compound & space group & system & theory & remark & formation energy [eV] \\
\hline
Cs$_{2}$TeI$_{4}$ & I4/mmm, #139 & neutral V$_{\mathrm{Te}}$, 28-atom supercell, referenced to the pure elements & LDA & doubtful: it includes the strain energy of another functional's geometry & 1.89 \\